DFT results

1. wurtzite gallium(III) nitride, Fe_Ga, charge -1, spin 2, about Cs symmetry, nucleus: Ga with 4 N at 1.90 to 1.96 Å, 3.19 Å from the atom with the most spin, mean of 2 alike: PBEsol on HSE06 geometries (remark: not a gapped ground state in this method) CQ(⁶⁹Ga) -12.1 MHz, site spin magnetisation (Voronoi-cell integration) 0.009 electrons